First-principles data

compound  system  theory  remark  result
amorphous InGaZnO4 with 6.9 OH per nm²  surface Ga atom (bonded to 5 O; 2.1 Å below the adsorbate-free surface's top heavy atom) beside intact adsorbed InCl3, coverage 0.86 per nm²  r2SCAN ΔSCF on r2SCAN+rVV10 geometries  its lab check passed, but had no case like this; one small patch, and a learned potential made the glass; the surface is metastable, as it has a lower form; partly dissociated, with a bond stretched by over 18%; a bond of the surface opens  XPS chemical shift of Ga 2p3/2 from the substrate component 0.14 eV; ΔBE_initial(Ga 2p3/2) vs. substrate peak -0.18 eV; final-state term of ΔE$_{B}$(Ga 2p3/2) relative to the substrate peak 0.32 eV
GaN(0001), with three F for every four top Ga atoms  surface Ga atom (bonded to F and 3 N; 1.7 Å below the surface's top heavy atom; one of 3 alike)  r2SCAN ΔSCF on r2SCAN+rVV10 geometries  its lab check passed, but had no case like this; the slab has an unscreened polarization field; the slab's own field lowers the top's lines by roughly 0.2 eV against the substrate's  XPS chemical shift of Ga 2p3/2 from the substrate component -0.08 eV; ΔBE_initial(Ga 2p3/2) vs. substrate peak -0.56 eV